Simulation summary

compound, symmetry, case, functional, remark, result
zinc-blende Si0.5Ge0.5, -, "Pt replacing Si (PtSi), an ordered alloy, charge +1, spin 1/2, about C3v symmetry, nucleus: Ge with 3 Si at 2.39 to 2.42 Å and 1 Pt at 2.43 Å, 2.43 Å from the atom with the most spin, mean of 3 alike", HSE06 hybrid DFT, sensitive to the k-mesh, Voronoi spin population of the atom 0.040 electrons; l = 0 projected spin population in the atom's PAW sphere 0.001 electrons; PAW-sphere p spin population of the atom 0.013 electrons; d-projected spin magnetization within the atom's PAW sphere 0.005 electrons
product complex of the gas-phase ligand exchange Co(Me-amd)2 + AlCl3 → Co(Me-amd)Cl + Al(Me-amd)Cl2, -, "quartet; Me-amd: N,N'-dimethylacetamidinate", ωB97X-D3(BJ), -, entropy change from the isolated reactants at 298 K and 1 bar -212.5 J/(mol K); internuclear distance R(Co–Cl) of the additional bond between the two reactant fragments 2.39 Å; Mayer bond index of the additional Co–Cl bond joining the two reactants 0.46; internuclear distance R(N–Al) of the additional bond between the two reactant fragments 1.86 Å; Mayer bond index of the additional N–Al bond joining the two reactants 0.85; Hirshfeld charge of the first reactant fragment 0.29 e
the reaction HCOOH* → COOH* + H* on Rh(211) precovered with 1.7 (Cp) per nm², -, 1.78 nm² cell, optB88-vdW//rev-vdW-DF2, not checked against measurements; the search may have missed a lower arrangement of the layer, reaction energy at infinite separation of the adsorbed species -0.65 eV
a-In-Zn-O (cation ratio In:Zn = 1:5), -, "O atom (bonded to 4 Zn; 3.11 Å from the defect) at an O vacancy holding one H (charge +1; as H on metal; the missing O was bonded to 1 In and 3 Zn; nearest metals Zn at 2.0 Å, Zn at 2.2 Å, In at 2.6 Å, Zn at 2.7 Å and Zn at 3.2 Å)", LAK on r²SCAN geometries, such values missed their lab check; a learned potential made the glass, C_Q (e²qQ/h) of ¹⁷O -2.61 MHz
gaseous CuO(acac), -, acac: acetylacetonate, ωB97X-D3(BJ), -, electric dipole magnitude 5.07 D
reaction 2 Ni(CH2CHCH2)Cp(g) + 6 Al(CH3)2Cl(g) → Ni2Al3(s) + 3 Al(CH3)Cl2(g) + 7 C2H2(g) + 11 CH3(g), -, -, optB88-vdW//rev-vdW-DF2, "this method missed its lab check, putting depositions too far uphill", "reaction energy from total electronic energies 29.79 eV; reaction free energy ΔG(T = 200 °C, p_i = 1 bar for each gas) 19.16 eV; reaction free energy ΔG(T = 300 °C, p_i = 1 bar for each gas) 17.27 eV; reaction free energy ΔG(T = 400 °C, p_i = 1 bar for each gas) 15.38 eV"
a-Ga-Zn-O (cation ratio Ga:Zn = 1:5), -, "Zn atom (bonded to 4 O at 1.93 to 2.04 Å), defect-free, quenched sample 6", LAK on r²SCAN geometries, such values missed their lab check; a learned potential made the glass, QCC C_Q for Zn-67 20.9 MHz
hexagonal NbB2 (niobium diboride), "P6/mmm, hexagonal", H diffusing interstitially, PBEsol on rescaled r²SCAN geometries, "not checked against measurements; the real crystal is probably full of vacancies, unlike this ideal one", migration energy for three-dimensional diffusion excluding zero-point energy 1.24 eV; 3D diffusion barrier with r2SCAN zero-point correction 1.22 eV
hydroxylated h-La2O3(0001) with 10.0 OH/nm², -, "reaction O-AlMe(OiPr)* + H2O → O-Al(OH)(OiPr)* + CH4 (co-reactant's ligand exchange; following O-H* + AlMe2(OiPr) → O-AlMe(OiPr)* + CH4; the grafted Al is bonded to one O and one OH of the surface), 1.20 nm² cell", r²SCAN+rVV10, -, new Al-O bond length in the product 1.74 Å; new H-O bond length in the product 0.97 Å
gas-phase protolysis TaH3Cp2 + CH3C(O)OH → TaH2(CH3C(O)O)Cp2 + H2, -, -, transition-state theory with Eckart tunneling on PBE0-D3(BJ)//ωB97X-D3(BJ), "the same calculation in ωB97M-V missed its lab check on rates; part of the path wasn't followed, so the barrier may be higher", log10 of the high-pressure-limit rate constant (cm³ molecule⁻¹ s⁻¹) at 100 °C -26.0; log10 of the high-pressure-limit rate constant (cm³ molecule⁻¹ s⁻¹) at 200 °C -23.7; log10 of the high-pressure-limit rate constant (cm³ molecule⁻¹ s⁻¹) at 300 °C -22.1; log10 of the high-pressure-limit rate constant (cm³ molecule⁻¹ s⁻¹) at 400 °C -21.0
an O vacancy holding one H in amorphous Ga-Sn-Zn oxide (Ga:Sn:Zn = 1:2:4), -, "charge -1, with H bonded to Sn at 1.75 Å, and 2.69 Å from the nearest O", r2SCAN meta-GGA, a learned potential made the glass; this method's wavenumbers just missed their lab check, wavenumber of the stiffest harmonic H mode 1726 cm-1; Bader charge of the hydrogen atom -0.42 e
bare Ru(0001) surface, -, "ordered monolayer of the carboxylic acid C7HF5O2 (R-COOH → RCOO* + ½ H2, R = pentafluorophenyl), 3.17 molecules per nm², 2 per cell", r²SCAN+rVV10 on rev-vdW-DF2 geometries, this kind of calculation missed its lab check; such changes were mostly too negative, work function change upon coating -0.09 eV
InAs (space group F-43m) doped with 2.8×10²⁰ cm⁻³ P occupying 1.56% of the As sublattice, -, "periodic array of neutral dopants, at the undoped r2SCAN+rVV10 lattice, no spin-orbit coupling", TASK on r²SCAN geometries, not checked against measurements, "conduction electron group velocity as a fraction of the undoped band's at the filling level for one electron per dopant atom, corrected for folding by the dopant superlattice 1; conduction-band spectral weight after unfolding, at the energy one electron per impurity atom would reach 100 %; proportion of conduction-band wavefunction weight on P sites at E_F assuming one electron per dopant 0.9 %; host CB weight on the substitution site before doping (at E_F for one electron per dopant) 0.7 %"
a-Ga-Zn-O (cation ratio Ga:Zn = 1:1), -, "O atom (bonded to 2 Ga and 2 Zn; 2.66 Å from the defect) at an O vacancy with one H 4.0 Å away (charge -1; as H on metal; the missing O was bonded to 2 Ga and 2 Zn; the metals nearest to the vacant site are Ga at 1.3 Å, Zn at 1.8 Å, Zn at 2.1 Å, Zn at 3.2 Å and Zn at 3.4 Å)", r2SCAN meta-GGA, "not checked against measurements; a learned potential made the glass; metals trap two of the electrons; without the cell's charged background, about 0.2 eV higher per unit of positive charge; with the core hole its sign may differ", "O 1s binding energy shift in the initial-state approximation, relative to the O mean in the pristine film 0.46 eV; initial-state O 1s core-level shift (CLS) from the same atom's binding energy in the pristine structure -0.14 eV"
"O-covered Ir(111) (0.25 ML, fcc sites, 2×2)", -, "F atom (bonded to Ti, and to Ir of the surface; F-Ti 1.93 Å, F-surface Ir 2.14 Å) of intact adsorbed TiF4, coverage 0.98 per nm²", PBEsol ΔSCF on r²SCAN+rVV10 geometries, "its lab check passed, but had no case like this; partly dissociated, with a bond stretched by over 18%; a bond of the surface opens", "F 1s binding energy (referenced to the Fermi level, calibrated to one measured line) 683.69 eV"
α-cristobalite SiO2(101) with a single-silanol density of 4.9 nm⁻², -, "reaction O-SiCl3* + OH → O-SiCl2(OH)* + Cl (ligand's substitution by a radical; following O-H* + SiCl4 → O-SiCl3* + HCl; the grafted Si is bonded to one O of the surface), 1.63 nm² cell", RPBE//r²SCAN+rVV10, not checked against measurements, "adsorption energy prior to reaction (negative values indicate binding) 0.01 eV; net energy change from isolated reactants to isolated products -0.87 eV; final-state energy with the by-product desorbed, referenced to the isolated reactants (best site found) -1.05 eV; ΔE (separated reactants → adsorbed products, before desorption) -1.02 eV; ΔE_des (gaseous product) 0.15 eV"
4H-silicon carbide, -, "Al-B pair (AlSi–BSi), 4H polytype, charge -1, spin 1/2, on the hexagonal site of Si and the quasi-cubic site of Si, about Cs symmetry, nucleus: B with 3 C at 1.60 to 1.66 Å, part of the defect, 2.5 Å from the atom with the most spin", HSE06 hybrid DFT, in a test radical the isotropic part was over 25% off the all-electron value, smallest-magnitude principal value of the ¹¹B hyperfine tensor 0.14 MHz; boron-11 HFC principal value (second largest in magnitude) -2.10 MHz; ¹¹B principal hyperfine component A_zz (largest in magnitude) -2.17 MHz; part of the ¹¹B hyperfine constant a_iso due to core-electron spin polarization 1.44 MHz
a-HfO2/a-In2O3 stack, -, added F atom (bonded to 3 In at 2.30 to 2.35 Å; 3.3 Å into the amorphous In2O3 from the interface) at an O vacancy with added 2 F (charge 0; 5.5 Å into the amorphous In2O3 from the interface) in a stack, PBEsol ΔSCF on HSE06 geometries, atoms' shifts narrowly missed their lab check; one small model of the interface; includes a wider rearrangement of the stack, "F 1s core-electron binding energy (CEBE) relative to E_v of amorphous In2O3, after one-point calibration to experiment 682.24 eV"
hydroxylated rutile-phase SnO2(110) with 4.7 on-top OH and 4.7 bridging OH per square nanometre, -, "C atom (in C2H6GaO; bonded to 2 H, C and Ga) of the adsorbed product of the step O-GaEt2* + H2O → O-GaEt(OH)* + C2H6 (earlier: GaEt3 binds at O-H and loses Et as C2H6), coverage 0.78 per nm²", r²SCAN ΔSCF on r²SCAN+rVV10 geometries, "its lab check passed, but had no case like this; the product may have lower forms", "E_B(C 1s) (adsorbate-free surface E_vac = 0, calibrated to one experimental line) 289.28 eV"
GaAs (space group F-43m) doped with 6.9×10²⁰ cm⁻³ Ca occupying 3.12% of the Ga sublattice, -, "periodic array of neutral dopants, at the undoped r2SCAN lattice, no spin-orbit coupling", LAK on r²SCAN geometries, not checked against measurements, theoretical E_g (undoped host) 1.414 eV
a free-standing (0001) film of 10 cation layers cut from wurtzite (P63mc) GaN, -, "2×2 cell, with 1 × (N³⁻ added on the positive face and N³⁻ taken off on the negative face) per 35 Å² cell", r²SCAN+rVV10, not checked against measurements, interlayer relaxation between cation layers 7 and 8 relative to the bulk (numbered from the positive polar surface) -0.2 %; interlayer relaxation between cation layers 8 and 9 relative to the bulk (numbered from the positive polar surface) -0.1 %; interlayer relaxation between cation layers 9 and 10 relative to the bulk (numbered from the positive polar surface) -0.2 %
amorphous 2:3:1 indium-gallium-zinc oxide, -, "O atom (bonded to 1 In and 2 Ga at 1.85 to 2.25 Å), defect-free, quenched sample 6", LAK on r²SCAN geometries, such values missed their lab check; a learned potential made the glass, C_Q (e²qQ/h) of ¹⁷O 3.80 MHz
cobalt on Si sites in the tetragonal WSi2(110) / Ti-terminated TiN(111) coincidence interface, -, "one solute atom per 0.71 nm², matched at 4:9 surface cells, rotated by 0.2°, TiN strained by 1.2% and 0.4%", r2SCAN meta-GGA, "this method missed its lab check; an idealized interface, with no sites tried inside the TiN; may not be fully relaxed; the conductor would break within itself first", "solute-induced change in the work of separation per solute atom in the Rice-Wang model, solute on the TiN side after fracture (negative = embrittling) 1.06 eV; areal change in work of separation caused by the solute (negative if embrittling), solute on the TiN fracture surface 0.24 J m⁻²"
"Hf0.5Zr0.5O2 (polar orthorhombic, Pca2_1) co-doped with La on 12.5% and Ti on 6.25% of cation sites, with charge-compensating vacancies on 3.12% of the O sublattice", -, "stress-free, one quasi-random Hf13Zr13La4Ti2O62 cell", HSE06 hybrid DFT, not checked against measurements, theoretical energy gap (counting any defect levels) 4.49 eV
Me-amd adsorbed on Al-terminated NiAl(100), -, "Me-amd: N,N'-dimethylacetamidinate", r²SCAN+rVV10//rev-vdW-DF2, the same calculation in rev-vdW-DF2 missed its lab check, "formation energy E_f with respect to gaseous CH4, NH3 and H2 2.07 eV"
aqueous-phase Si–N bond breaking by H3PO4 in silicon nitride modeled by the Si(OH)3-N(SiH3)2 cluster, -, "3 further explicit waters, etchant at 1 mol/L, associative path", r²SCAN-D4/SMD//B3LYP-D4, this method missed its lab check, Gibbs free energy of the reactant complex relative to the separated reactants at 25 °C 7.9 kJ mol⁻¹
polar orthorhombic (Pca21) HfO2 with Er on 6.25% of the cation sites and compensating vacancies on 1.56% of the O sites, -, "(001) film at +2% biaxial strain, one quasi-random Hf30Er2O63 cell, uniform polarization reversal with the polar and spacer layers swapping roles", DFT (PBEsol), not checked against measurements, "energy of the polarization-reversed state with respect to the starting state, for a fixed dopant arrangement 8.9 meV per formula unit; switched charge density along c divided by two (P_s) 42.4 μC/cm2"
cubic ScAl, "Pm-3m, cubic", Re replacing Al (ReAl), RPBE on r²SCAN geometries, not checked against measurements, heat of solution of rhenium (references: bulk Re and bulk Al) -0.09 eV
Al3Ir, P63/mmc, "free-standing 0.79 nm diameter [10-10] nanowire, 24 atoms per repeat, as Al18Ir6, 300 K, current along the wire", PBEsol on rescaled r²SCAN geometries, not checked against measurements, ballistic conductance G_b 3.72 G₀; ballistic Landauer conductance per cross-sectional area G/A 0.582 ×10¹⁵ S/m²; ballistic G/A as a fraction of the bulk value 2.20; fraction of bulk conductivity at the same constant scattering time 1.49
reaction cyclo[C(CH)CHCHCHCH]* → cyclo[CCHCHCHCH]* + CH* on Si-terminated HfSi(210) (axes b < c < a), -, -, rev-vdW-DF2, not checked against measurements, reaction energy at infinite separation of the adsorbed species -0.29 eV
hafnon (hafnium orthosilicate), -, "F-H pair (F_O–H_i), charge -1, spin 1/2, about C1 symmetry, nucleus: Hf with 7 O at 2.16 to 2.34 Å and 1 F at 2.26 Å, with the most spin", PBEsol on HSE06 geometries, this charge is never the stable one, Voronoi spin population of the atom 0.423 electrons
aqueous oxidation of the Si-Si bond of Si(OH)3-SiH2PH2 (a cluster model of phosphorus-doped silicon) by peracetic acid, -, "3 further explicit waters, etchant at 1 mol/L, multistep oxidation", ωB97M-V/C-PCM//B3LYP-D4, this method missed its lab check; the change with temperature is unreliable, lg(k/s⁻¹) per bond from Eyring theory at 80 °C and c(etchant) = 1 mol/L -1.2